harmonic transition-state theory on RPBE//rev-vdW-DF2 run on conversion of the ring species cyclo[C(CHCH3)CHCHCHCHCH]* to cyclo[C(CHCH2)CHCHCHCHCH]* with release of H* onto Mo(110) finished: log₁₀ of the forward rate constant k_f (s⁻¹) at 200 °C = 9.8, log₁₀ of the forward rate constant k_f (s⁻¹) at 300 °C = 10.3, log₁₀ of the forward rate constant k_f (s⁻¹) at 400 °C = 10.7, log10 of the backward rate constant in site⁻¹ s⁻¹ at 300 °C and unit coverages = 4.5
harmonic transition-state theory on RPBE//rev-vdW-DF2 run on dissociation of adsorbed RuCl(CO)2 into adsorbed Ru(CO)2 and Cl on Ru(0001) finished: log₁₀ of the forward rate constant k_f (s⁻¹) at 200 °C = 11.6, log₁₀ of the forward rate constant k_f (s⁻¹) at 300 °C = 11.8, log₁₀ of the forward rate constant k_f (s⁻¹) at 400 °C = 11.9, log10 of the backward rate constant in site⁻¹ s⁻¹ at 300 °C and unit coverages = 11.4